{"compound": "(101) surface of α-cristobalite SiO2 with 4.9 Q³ silanols per nm²", "system": "reaction O-Mg(C5H5)* + H2O2 → O-Mg(OOH)* + CpH (co-reactant's ligand exchange; following O-H* + MgCp2 → O-Mg(C5H5)* + CpH; the grafted Mg is bonded to one O and one OH of the surface), calculated in a cell of 1.63 square nanometers", "method": "RPBE//r2SCAN+rVV10", "remark": "r2SCAN+rVV10 missed its lab check on barriers; a lower path may exist", "transition-state energy above the adsorbed reactants [eV]": 0.24, "TS energy relative to isolated reactants [eV]": 0.03, "reverse barrier height measured from the adsorbed product state [eV]": 0.47, "largest energy rise from any state to any later state along the reaction coordinate, including product desorption [eV]": 0.25}
{"compound": "substitutional carbon defect (C_Si) near the Al2O3-on-SiC interface (4H polytype, (0001) plane)", "system": "1.0 Å into 4H-SiC from interface 1, the Si face (0001) against Al2O3, site bonded to 3 C + 1 O", "method": "HSE06", "remark": "one site in one model; includes a wider rearrangement of the stack; not converged with the cell's size; an unsure charge correction; this method missed its lab check; includes rebonding", "offset ΔQ of the potential energy minima in the configuration coordinate diagram, 0/-2 [amu^½ Å]": 18.0}
{"compound": "gaseous NiH(dmamp)⁺", "system": "doublet, cation of: (1-dimethylamino-2-methyl-2-propoxo)hydridonickel", "method": "ωB97X-D3(BJ)", "Hirshfeld charge on Ni [e]": 0.51, "Hirshfeld charge on the terminal H atom bonded to the central Ni [e]": 0.05, "Hirshfeld charge on the 1-dimethylamino-2-methyl-2-propoxo ligand [e]": 0.44, "Hirshfeld spin on Ni": 1.01, "Hirshfeld spin population of the monatomic H ligand on the central Ni": -0.05, "Hirshfeld spin population on the 1-dimethylamino-2-methyl-2-propoxo ligand": 0.03}
{"compound": "heavily arsenic-doped SnO2 (P42/mnm) with 2.08% tin-site substitution (5.7×10²⁰ cm⁻³)", "system": "periodic dopants in charge state q = 0, undoped lattice parameters from r2SCAN, w/o SOC", "method": "r²SCAN", "remark": "the same calculation in HSE06 missed its lab check", "free-carrier optical mass for light polarised along c (rigid-band host, equal electron concentration) [mₑ]": 0.303, "m*_opt ⊥ c (undoped host, rigid bands, same n) [mₑ]": 0.369}